Computed values

r2SCAN+rVV10 run on Ir(111)-(2×2)-O (θ = 1/4, fcc sites), I atom (bonded to 3 Ir of the surface) of reacted TiI4 (split into I3Ti (on Ir and O) and I (on Ir)), θ = 0.98 nm⁻² (remark: other products may be lower) finished: shortest I–Ir bond length to the surface = 2.69 Å, longest I–Ir(surf) bond length = 2.73 Å, vertical position with respect to the top non-H surface atom prior to adsorption = 1.0 Å